First-principles data

spinel ZnTi₂O₄, -1% (111) biaxial strain
functional: GFN1-xTB (tight binding)
density of states within about 0.4 eV of the Fermi level: 1.263 states/eV per atom
energy relative to the unstrained cell: 0.790 meV/atom
mean in-plane stress, positive in tension: -1.543 GPa

Ti₂CoAu (P4/mmm, #123)
functional: PBEsol
remark: doubtful: it relaxed to a cell whose proportions differ from the given one's by over 8%
formation energy: -0.39 eV per atom